Simulation summary

[transition-state theory on r2SCAN+rVV10 (no better than guessing on published processes)] TiN(111) having a complete layer of O at the next N positions with H on one O in three, as against amorphous SiO2 with 4.1 OH/nm², initial uptake of HfCl4 after the inhibitor acetic acid (100 Pa; a full layer wherever it stays), under 10 Pa of precursor (remark: this method missed its lab check on sticking probabilities; first steps on ideal surfaces, not a film's selectivity; one patch of a glass that a learned potential made; the slab has a lower form; this approach missed its lab check on selectivity; uptake on SiO2 may be too low; uptake on oxidised TiN is rough): log₁₀ of the uptake-rate ratio of oxidized TiN to SiO2 at 250 °C = 2.9